Calculated properties

Crystal  Space group  System  Method  Calculated minimum direct energy gap [eV]
Ga₂AlSb₃(110) slab  C222₁  film thickness 5.8 Å  HSE06@PBE  0.934